Calculated properties

Within PBEsol, a single Rh adatom at an A-type step on Rh(111) with Al in every other edge site (remark: the same calculation in r2SCAN+rVV10 missed its lab check on metal adatoms; the added element's arrangement is assumed) is found to have an E_ads at the step foot (vs. free atom, negative = bound) of -6.371 eV.